DFT results

A Hf atom (bonded to 3 N and 5 C, and to O of the surface) of intact adsorbed HfCp(NMe2)3 on amorphous HfO2 bearing 6.7 OH groups per square nanometer (coverage = 0.84/nm2) was studied in PBEsol ΔSCF on r2SCAN+rVV10 geometries (remark: its lab check passed, but had no case like this; one small patch, and a learned potential made the glass; its calibration, in a metal, may not carry over; at best metastable, as a reacted form is lower; a bond of the surface opens; less sure for a transition metal in a compound), where its Hf 4f7/2 binding energy (referenced to the vacuum level of the adsorbate-free surface, calibrated to one measured line) equals 20.25 eV. A Hf atom (in Cl3H2Hf2O3; bonded to 2 O and 3 Cl) of the adsorbed product of the step Hf-O-H* + HfCl4 → Hf-O-HfCl3* + HCl (earlier: HfCl4 binds at O-H and loses Cl as HCl, then H2O replaces the grafted group's Cl with OH, releasing HCl (three times)) on α-cristobalite SiO2(101) with 4.9 single silanols per nm² (coverage 0.61 per nm²) was studied in PBEsol ΔSCF on r2SCAN+rVV10 geometries (remark: its lab check passed, but had no case like this; its calibration, in a metal, may not carry over; the product may have lower forms; less sure for a transition metal in a compound), where its Hf 4f7/2 binding energy (referenced to the vacuum level of the adsorbate-free surface, calibrated to one measured line) equals 22.59 eV.